formula  space group  functional  largest squared electromechanical coupling factor for thickness-shear vibration [%]  maximum effective transverse piezoelectric stress constant of a clamped thin film [C/m²]  (e31,f²/ε)_max [GPa]
SrCaAuSb  F-43m, No. 216  r2SCAN+rVV10 and r2SCAN  0.0  0.06  0.01
Fe5Si3O12  Cc  r2SCAN+U and HSE06  0.1  0.09  0.05
CoTi3Sn2(PO4)6  P1, No. 1  r2SCAN+U and HSE06  1.4  0.25  0.55
wurtz-stannite Li2CdSiS4  -  r2SCAN  4.3  0.34  1.7